At the DFT-r2SCAN level, Sc4AuGa3 (space group P4/mmm) shows a calculated band-gap energy of 0.00 eV.
At the DFT-HSE06 level, Ag2Ga5Al (space group I4/mmm, tetragonal) shows a calculated band-gap energy of 0.00 eV.